DFT results

| Formula | Case | Method | Remark | Result |
|---|---|---|---|---|
| bare Mo(110) slab | reaction [C6H5N]H* + GaCl3 → [C6H5N]GaCl2* + HCl at a full inhibitor layer of aniline (bound by aniline → C6H6N* + ½ H2; 2.6 per nm²), 1.54 nm² periodic slab, gas held at 10 Pa | transition-state theory on r²SCAN+rVV10 | not checked against measurements; from a constrained structure, not a true saddle; the true top may be higher; with estimated vibrations | log10(r_net / s⁻¹) per site at 150 °C, competing reactions neglected -11.3; log10(r_net / s⁻¹) per site at 250 °C, competing reactions neglected -6.7; log10(r_net / s⁻¹) per site at 350 °C, competing reactions neglected -4.8 |
| bare C54-phase TiSi₂(001) | reaction [C4H9S]* + Hf(NMe2)4 → NMe2* + [C4H9S]Hf(NMe2)3 (Hf(NMe2)4 = tetrakis(dimethylamido)hafnium) at a full inhibitor layer of butanethiol (bound by BuSH → C4H9S* + H*; 5.1 per nm²), 1.57 nm² periodic slab, gas held at 10 Pa | transition-state theory on optB88-vdW//r²SCAN+rVV10 | not checked against measurements; from a constrained structure, not a true saddle; the final products' energy is unknown; the slab has a lower form; with estimated vibrations | log10(r_net / s⁻¹) per site at 150 °C, competing reactions neglected -52.8; log10(r_net / s⁻¹) per site at 250 °C, competing reactions neglected -44.1; log10(r_net / s⁻¹) per site at 350 °C, competing reactions neglected -38.1 |
| amorphous SiO₂ with 4.1×10¹⁴ OH/cm² | reaction O-[C2H6ClSi]* + Hf(NMe2)4 → O-Hf(NMe2)3* + [C2H6ClSi]NMe2 (Hf(NMe2)4 = tetrakis(dimethylamido)hafnium) at a full inhibitor layer of dichlorodimethylsilane (bound by SiMe2Cl2 + H* → SiC2H6Cl* + HCl; 2.8 per nm²), 1.45 nm² periodic slab, gas held at 10 Pa | transition-state theory on rev-vdW-DF2//r²SCAN+rVV10 | not checked against measurements; an unconfirmed saddle; one patch of a glass that a learned potential made; the slab has a lower form; with estimated vibrations | log10(r_net / s⁻¹) per site at 150 °C, competing reactions neglected -32.4; log10(r_net / s⁻¹) per site at 250 °C, competing reactions neglected -27.2; log10(r_net / s⁻¹) per site at 350 °C, competing reactions neglected -23.7 |
| bare (100) face of TiN | reaction Mo(NMe2)4 → C8H23MoN4* + H* (by C-H scission, on the surface's metal atoms; Mo(NMe2)4 = tetrakis(dimethylamido)molybdenum) at a full inhibitor layer of aniline (bound by aniline → C6H6N* + ½ H2; 4.5 per nm²), 1.78 nm² periodic slab, gas held at 10 Pa | transition-state theory on optB88-vdW//r²SCAN+rVV10 | not checked against measurements; from a constrained structure, not a true saddle; its electronic state is in doubt; the final products' energy is unknown; the inhibitors move aside, over an unknown barrier; with estimated vibrations | log10(r_net / s⁻¹) per site at 150 °C, competing reactions neglected -48.0; log10(r_net / s⁻¹) per site at 250 °C, competing reactions neglected -40.1; log10(r_net / s⁻¹) per site at 350 °C, competing reactions neglected -34.7 |
| bare W(110) slab | reaction C5H14NSi* + NH3 → SiMe3(NMe2) + NH2* at a full inhibitor layer of (dimethylamino)trimethylsilane (bound by SiMe3(NMe2) → SiC5H14N* + ½ H2; 2.0 per nm²), 1.48 nm² periodic slab, gas held at 10 Pa | transition-state theory on optB88-vdW//r²SCAN+rVV10 | r2SCAN+rVV10 missed its lab check on layers' densities and losses; includes a rearrangement of the surface; the loss may only thin the layer | log10(r_net / s⁻¹) per site at 150 °C, competing reactions neglected -9.1; log10(r_net / s⁻¹) per site at 250 °C, competing reactions neglected -7.3; log10(r_net / s⁻¹) per site at 350 °C, competing reactions neglected -6.1; log10(r_net / s⁻¹) per site at 450 °C, competing reactions neglected -5.2 |
| amorphous Al₂O₃ with 7.2×10¹⁴ OH/cm² | reaction [C4H10O3P]* + Mo(CO)6 → [C4H10O3P]Mo(CO)5* + CO at a full inhibitor layer of butylphosphonic acid (bound by BuPO3H2 + OH* → PC4H10O3* + H2O; 5.4 per nm²), less one molecule per cell,, 1.11 nm² periodic slab, gas held at 10 Pa | transition-state theory on r²SCAN+rVV10 | not checked against measurements; no saddle was found; one patch of a glass that a learned potential made; the products lie above the transition state; the reference layer relaxed to a lower form; the slab has a lower form; with estimated vibrations | log10(r_net / s⁻¹) per site at 150 °C, competing reactions neglected -15.2; log10(r_net / s⁻¹) per site at 250 °C, competing reactions neglected -12.3; log10(r_net / s⁻¹) per site at 350 °C, competing reactions neglected -10.3 |
| amorphous Si3N4 with 4.3 NH2 and 4.3 NH per nm² | reaction OctSH → C8H17S* + H* (by S-H scission, opening one of the surface's Si-N bonds; OctSH = 1-octanethiol), 2.33 nm² cell, gas at 10 Pa | transition-state theory on HSE06-D3(BJ)//r²SCAN+rVV10 | r2SCAN+rVV10 missed its lab check on sticking probabilities; its edge-sharing tetrahedra may be unusually reactive; one patch of a glass that a learned potential made; the product can fall back, so it assumes a further step that takes 1 s; the slab has a lower form; with estimated vibrations | log10(r_net / s⁻¹) per site at 150 °C, competing reactions neglected -8.0; log10(r_net / s⁻¹) per site at 250 °C, competing reactions neglected -9.6; log10(r_net / s⁻¹) per site at 350 °C, competing reactions neglected -10.7; log10(r_net / s⁻¹) per site at 450 °C, competing reactions neglected -11.5 |
| hydroxylated monoclinic ZrO2(-111), with 4.5 bridging OH per nm² | reaction O-H* + Ru(tmm)(CO)3 → O-Ru(CO)3(tmm·H)* (Ru(tmm)(CO)3 = tricarbonyl(trimethylenemethane)ruthenium) at a full inhibitor layer of 3-hexyne (bound by hexyne + H* → C6H11*; 3.0 per nm²), 1.33 nm² cell, gas at 10 Pa | transition-state theory on r²SCAN+rVV10 | not checked against measurements; a higher saddle may lie on the way; the product can fall back, so it assumes a further step that takes 1 s; with estimated vibrations | log10(r_net / s⁻¹) per site at 150 °C, competing reactions neglected -41.7; log10(r_net / s⁻¹) per site at 250 °C, competing reactions neglected -36.3; log10(r_net / s⁻¹) per site at 350 °C, competing reactions neglected -32.7 |